Calculated properties

Task: estimate the HSE06 result for Ag_C in C [Fd3̄m] (charge +2, spin 1/2, about C3v symmetry, nucleus: C with 4 C at 1.52 to 1.54 Å, 3.64 Å from the atom with the most spin, mean of 3 alike).
Answer: principal ¹³C hyperfine value (smallest in size) 7.01 MHz, principal ¹³C hyperfine value (middle in size) 7.13 MHz, principal ¹³C hyperfine value (largest in size) 12.3 MHz and core-polarization part of the isotropic ¹³C hyperfine coupling -1.38 MHz